DFT results

When the reaction N2H4(g) → NH2* + NH2* (dissociative adsorption; NH2 goes to the Ga atom and NH2 to the N atom) at two bonded surface atoms (bare Ga and bare N) on clean GaN(10-10) (1.32 nm² cell) is calculated with r²SCAN+rVV10 (remark: its electronic state is in doubt), the d(N–Ga) at the TS (bond formed) is 2.04 Å, the R(N-N) in the transition-state geometry, new bond is 2.31 Å, the TS bond length of the N–N bond that is cleaved is 2.25 Å and the lower bound on ν‡ (imaginary mode, absolute value) is 263 cm⁻¹.